Simulation summary

formula, theory, remark, result
"orthorhombic BiInO3(100) on a tetragonal CaHBr(001) substrate, coincidence cell 2", r²SCAN+rVV10, -, W_sep 0.257 J/m2; shortest distance across the interface 3.03 angstrom; interface dipole 0.0772 eV
trigonal HfS2(0001) on an orthorhombic K2S3(110) substrate, r²SCAN+rVV10, -, W_sep 0.266 J/m2; shortest distance across the interface 3.22 angstrom; interface dipole 1.42 eV
cubic TiN(100) on a tetragonal K2PdCl4(001) substrate, r²SCAN+rVV10, this method failed a lab check: work of separation, W_sep 0.614 J/m2
rhombohedral Cs2O(0001) on a TiO2(100) (P42/mnm) substrate, r²SCAN+rVV10, -, W_sep 0.587 J/m2; shortest distance across the interface 2.98 angstrom; interface dipole -3.60 eV
P63/mmc Hf(10-10) on Pm-3n Mo3Si(100), r²SCAN+rVV10, -, W_sep 5.05 J/m2; shortest distance across the interface 2.54 angstrom; work function difference (film minus the substrate) -0.128 eV
trigonal ZrTe2(0001) on an orthorhombic Zn2SnO4(101) [spinel (111)] substrate, r²SCAN+rVV10, this method failed a lab check: work of separation, W_sep 0.608 J/m2
P4/nmm Ta2Se(001) on R-3m NaHoS2(0001), r²SCAN+rVV10, this method failed a lab check: work of separation, W_sep 0.344 J/m2
cubic InP(100) on a cubic RuS2(100) substrate, r²SCAN+rVV10, -, W_sep 1.38 J/m2; shortest distance across the interface 2.58 angstrom; interface dipole -0.499 eV
hexagonal Li3N(10-10) on a cubic Si(110) substrate, r²SCAN+rVV10, -, W_sep 1.84 J/m2; shortest distance across the interface 1.74 angstrom; interface dipole -2.33 eV
"orthorhombic PdSi(111) on a cubic Cu(110) substrate, coincidence cell 4", r²SCAN+rVV10, -, W_sep 2.83 J/m2; shortest distance across the interface 2.18 angstrom; work function difference (film minus the substrate) 0.269 eV
cubic PbS(100) on an orthorhombic FeAs2(101) substrate, r²SCAN+rVV10, -, W_sep 1.00 J/m2; shortest distance across the interface 2.53 angstrom; interface dipole -0.868 eV
hexagonal MoS2(0001) on a cubic InAs(111)A substrate, r²SCAN+rVV10, -, W_sep 0.364 J/m2; shortest distance across the interface 3.22 angstrom; interface dipole 0.423 eV
cubic Bi2Ir2O7(100) on a hexagonal NbB2(11-20) substrate, r²SCAN+rVV10, -, W_sep 2.96 J/m2; shortest distance across the interface 1.40 angstrom; work function difference (film minus the substrate) 0.0258 eV
monoclinic Bi2In4S9(001) on a tetragonal CuInSe2(110) substrate, r²SCAN+rVV10, -, W_sep 0.840 J/m2; shortest distance across the interface 2.26 angstrom; interface dipole -0.0430 eV
orthorhombic Mo2C(010) on a cubic Ag(111) substrate, r²SCAN+rVV10, -, W_sep 2.76 J/m2; shortest distance across the interface 2.26 angstrom
P6422 TaSi2(10-10) on F-43m GaAs(110), r²SCAN+rVV10, this method failed a lab check: work of separation, W_sep 1.75 J/m2
cubic HoRh(110) on a hexagonal CuS(0001) substrate, r²SCAN+rVV10, -, W_sep 3.56 J/m2; shortest distance across the interface 2.33 angstrom; work function difference (film minus the substrate) 0.0323 eV
Cmc21 ZrGeTe4(010) on P-3m1 MgAl2C2(10-11), r²SCAN+rVV10, -, W_sep 0.283 J/m2; shortest distance across the interface 2.91 angstrom; interface dipole 0.613 eV
cubic Pt(100) on a cubic TiN(100) substrate, r²SCAN+rVV10, -, W_sep 2.99 J/m2; shortest distance across the interface 2.28 angstrom; work function difference (film minus the substrate) 3.00 eV
"orthorhombic ZrSi2(001) on a hexagonal BaAgP(0001) substrate, coincidence cell 2", r²SCAN+rVV10, this method failed a lab check: work of separation, W_sep 0.985 J/m2
cubic Al(100) on a cubic TbAs(100) substrate, r²SCAN+rVV10, -, W_sep 1.11 J/m2; shortest distance across the interface 2.53 angstrom; work function difference (film minus the substrate) 0.324 eV
P63/mmc Sm(0001) on Fm-3m GeTe(111), r²SCAN+rVV10, this method failed a lab check: work of separation, W_sep 2.28 J/m2
cubic CoSi2(111) on a rhombohedral MgAl2Se4(0001) substrate, r²SCAN+rVV10, this method failed a lab check: work of separation, W_sep 0.263 J/m2
"trigonal BaMg2P2(10-11) on a trigonal BaMg2Bi2(0001) substrate, coincidence cell 2", r²SCAN+rVV10, -, W_sep 0.782 J/m2; shortest distance across the interface 2.50 angstrom; interface dipole -0.883 eV
cubic Pt(100) on an orthorhombic Sc2S3(111) substrate, r²SCAN+rVV10, this method failed a lab check: work of separation, W_sep 2.04 J/m2
tetragonal YSi2(001) on a cubic RuSe2(100) substrate, r²SCAN+rVV10, this method failed a lab check: work of separation, W_sep 1.62 J/m2
R-3c GaF3(01-12) on F-43m BAs(110), r²SCAN+rVV10, -, W_sep 0.917 J/m2; shortest distance across the interface 1.44 angstrom; interface dipole 1.88 eV
hexagonal Re(10-10) on an orthorhombic Ca2Ge(001) substrate, r²SCAN+rVV10, this method failed a lab check: work of separation, W_sep 2.37 J/m2
I4/mmm TiGa3(101) on P4/nmm LaOF(101), r²SCAN+rVV10, this method failed a lab check: work of separation, W_sep 1.27 J/m2
"cubic Na2O(111) on a hexagonal ZnO(0001)B substrate, coincidence cell 2", r²SCAN+rVV10, -, W_sep 1.82 J/m2; shortest distance across the interface 1.81 angstrom
4H SiC(10-10) on Fd-3m MgRh2O4(111), r²SCAN+rVV10, -, W_sep 3.67 J/m2; shortest distance across the interface 1.72 angstrom; interface dipole 2.77 eV
hexagonal Na3As(10-10) on an orthorhombic ScAlO3(110) substrate, r²SCAN+rVV10, -, W_sep 1.08 J/m2; shortest distance across the interface 2.20 angstrom; interface dipole -0.512 eV